Computed values

Crystal & Space group & Case & Method & Density of states within about 0.2 eV of the Fermi level [states/eV per atom] \\
\hline
BaRh$_2$Ge$_2$ & I4/mmm & using the BaAg$_2$Ge$_2$ cell parameters & r²SCAN & 0.834 \\